compound  case  theory  remark  net per-cycle Ir growth at 100 °C [atoms/nm²]  net per-cycle Ir growth at 200 °C [atoms/nm²]
Ir-on-Ir(100) thermal ALD (CpIr(cod) → O₂ → H₂)  doses: 10 Pa for 2 s then 100 Pa for 10 s then 100 Pa for 10 s, with 5 s purges, cod: 1,5-cyclooctadiene  a mean-field microkinetic model on optB88-vdW//rev-vdW-DF2 (worse than guessing on published processes)  this model missed its lab check; the model has no sink for the precursor's carbon, so any that stays limits growth; no growth of Ir; that may be false, as this functional puts deposition too far uphill  0.00  0.00